{"compound": "Si₂Ge≡Si• centre near the HfO₂/SiO₂/Si₀.₅Ge₀.₅(001) interface, Si₀.₅Ge₀.₅ pseudomorphically strained to Si", "system": "0.6 Å into Si₀.₅Ge₀.₅ from interface 4, the lower-side (001) Si₀.₅Ge₀.₅–SiO₂ interface", "method": "r²SCAN", "remark": "one site in one model; shallow levels aren't counted", "stable charge state at the VBM of Si₀.₅Ge₀.₅ [e]": 0.00, "q (E_F at Si₀.₅Ge₀.₅ CBM) [e]": -1}
{"compound": "a free-standing (110) film of 6 cation layers cut from tetragonal (P42/nmc) HfO2", "system": "indexed on a 3.6 × 3.6 × 5.2 Å cell, with 3 H2O taken up on each face per 26 Å² cell", "method": "one-shot HSE06 on r2SCAN+rVV10 orbitals and geometries", "remark": "not checked against measurements; some molecules are loosely bound and turn easily; sensitive to the arrangement of H; the k-mesh can miss a band edge", "energy from the valence band maximum to the vacuum level (average of both surfaces) [eV]": 6.75, "E_ea averaged over the two sides [eV]": 0.82, "calculated electronic band gap (counting any surface states) [eV]": 5.92}
{"compound": "PH₃/β-Si₃N₄(0001) (clean surface)", "system": "molecular adsorption, coverage 0.67 nm⁻²", "method": "r2SCAN+rVV10", "remark": "the surface is metastable, as it has a lower form; at best metastable, as a reacted form is lower in r2SCAN+rVV10", "d_min(P_ads-Si_surf) [angstrom]": 2.33, "largest P-H bond length change upon adsorption [angstrom]": -0.026}
{"compound": "hexagonal AlB₂", "space_group": "P6/mmm, no. 191", "method": "r2SCAN+rVV10//rev-vdW-DF2", "remark": "not checked against measurements", "ΔG_f(200 °C), harmonic approximation [eV atom⁻¹]": -0.060, "ΔG_f(300 °C), harmonic approximation [eV atom⁻¹]": -0.060, "ΔG_f(400 °C), harmonic approximation [eV atom⁻¹]": -0.060}